formula, functional, remark, result
a-(HfO₂)₀.₈₆₅(TiO₂)₀.₀₉₄(Ta₂O₅)₀.₀₄₂, r2SCAN with HSE06's shift, a learned potential made the glass, calculated Tauc-plot optical bandgap 4.49 eV; optical constant n at 633 nm 2.126
amorphous Ti53Ta37Al10 oxide, r2SCAN with HSE06's shift, a learned potential made the glass, calculated Tauc-plot optical bandgap 4.20 eV; optical constant n at 633 nm 2.212
a-(SiO₂)₀.₇₈₉(Al₂O₃)₀.₀₈₁(SrO)₀.₁₃, r2SCAN with HSE06's shift, a learned potential made the glass, calculated Tauc-plot optical bandgap 6.85 eV; optical constant n at 633 nm 1.540
a-Ge₂₅Sb₃₇Se₃₈ (at.%), r2SCAN with HSE06's shift, "a learned potential made the glass; this method failed a lab check: Tauc gap, between like materials", calculated Tauc-plot optical bandgap 0.466 eV
a-In₁₇Sn₉As₁₄Se₆₀ (at.%), r2SCAN with HSE06's shift, "a learned potential made the glass; this method failed a lab check: Tauc gap, between like materials", calculated Tauc-plot optical bandgap 1.44 eV
a-Zr₀.₅₅Hf₀.₃₂Si₀.₀₇Al₀.₀₆O₁.₁₁₁N₀.₅₇₂, r2SCAN with HSE06's shift, a learned potential made the glass, calculated Tauc-plot optical bandgap 3.52 eV; optical constant n at 633 nm 2.377
a-(HfO₂)₀.₅₁₉(ZrO₂)₀.₃₂₈(Al₂O₃)₀.₀₅₈(SiO₂)₀.₀₉₅, r2SCAN with HSE06's shift, a learned potential made the glass, calculated Tauc-plot optical bandgap 5.31 eV; optical constant n at 633 nm 2.041
a-(Al₂O₃)₀.₆₃₉(TiO₂)₀.₂₃(HfO₂)₀.₁₃₁, r2SCAN with HSE06's shift, a learned potential made the glass, calculated Tauc-plot optical bandgap 4.16 eV; optical constant n at 633 nm 1.843
a-Ge₂₂Sb₁₂Se₆₆ (at.%), r2SCAN with HSE06's shift, "a learned potential made the glass; this method failed a lab check: Tauc gap, between like materials", calculated Tauc-plot optical bandgap 1.72 eV
"glassy SiO2-CaO-P2O5 (32 mol% CaO and 10.5 mol% P2O5, balance SiO2)", r2SCAN with HSE06's shift, a learned potential made the glass, calculated Tauc-plot optical bandgap 7.02 eV; optical constant n at 633 nm 1.575
a-(HfO₂)₀.₄₂₈(ZrO₂)₀.₄₁₆(Y₂O₃)₀.₁₅₆, r2SCAN with HSE06's shift, a learned potential made the glass, calculated Tauc-plot optical bandgap 5.23 eV; optical constant n at 633 nm 2.097
a-(Al₂O₃)₀.₃₃₈(HfO₂)₀.₃₀₉(Lu₂O₃)₀.₁₃₂(ZrO₂)₀.₂₂₁, r2SCAN with HSE06's shift, a learned potential made the glass, calculated Tauc-plot optical bandgap 5.52 eV; optical constant n at 633 nm 1.907
a-(HfO₂)₀.₄₄₄(SiO₂)₀.₃₂₁(Nb₂O₅)₀.₁₄₂(Y₂O₃)₀.₀₉₃, r2SCAN with HSE06's shift, a learned potential made the glass, calculated Tauc-plot optical bandgap 4.69 eV; optical constant n at 633 nm 1.960
amorphous Sb28Ge13Se59, r2SCAN with HSE06's shift, "a learned potential made the glass; this method failed a lab check: Tauc gap, between like materials", calculated Tauc-plot optical bandgap 1.35 eV
a-(Al₂O₃)₀.₃₂₄(TiO₂)₀.₄₁₄(HfO₂)₀.₂₀₇(Lu₂O₃)₀.₀₅₅, r2SCAN with HSE06's shift, a learned potential made the glass, calculated Tauc-plot optical bandgap 4.29 eV; optical constant n at 633 nm 2.021
amorphous Ta11Te89 oxide, r2SCAN with HSE06's shift, a learned potential made the glass, calculated Tauc-plot optical bandgap 3.62 eV; optical constant n at 633 nm 2.200
a-(ZrO₂)₀.₇₃₄(La₂O₃)₀.₁₅₈(Nb₂O₅)₀.₁₀₈, r2SCAN with HSE06's shift, a learned potential made the glass, calculated Tauc-plot optical bandgap 4.50 eV; optical constant n at 633 nm 2.185
a-Al₀.₄₄Hf₀.₄La₀.₁₆O₁.₄₈N₀.₁₄₆, r2SCAN with HSE06's shift, a learned potential made the glass, calculated Tauc-plot optical bandgap 4.64 eV; optical constant n at 633 nm 1.978
a-As₁₂Se₈₈ (at.%), r2SCAN with HSE06's shift, "a learned potential made the glass; this method failed a lab check: Tauc gap, between like materials", calculated Tauc-plot optical bandgap 1.41 eV
a-As₃₁Te₅₀Se₁₉ (at.%), r2SCAN with HSE06's shift, "a learned potential made the glass; this method failed a lab check: Tauc gap, between like materials", calculated Tauc-plot optical bandgap 0.789 eV
a-Ge₇Sb₂₇Te₆₆ (at.%), r2SCAN with HSE06's shift, "a learned potential made the glass; this method failed a lab check: Tauc gap, between like materials", calculated Tauc-plot optical bandgap 0.561 eV
a-(SiO₂)₀.₇₁₈(B₂O₃)₀.₁₇₆(ZrO₂)₀.₁₀₆, r2SCAN with HSE06's shift, a learned potential made the glass, calculated Tauc-plot optical bandgap 6.71 eV; optical constant n at 633 nm 1.509
glassy Zr0.62Hf0.38OxNy (N/(N+O) = 0.2), r2SCAN with HSE06's shift, a learned potential made the glass, calculated Tauc-plot optical bandgap 3.63 eV; optical constant n at 633 nm 2.336
amorphous Hf64Ti36 oxide, r2SCAN with HSE06's shift, a learned potential made the glass, calculated Tauc-plot optical bandgap 4.30 eV; optical constant n at 633 nm 2.197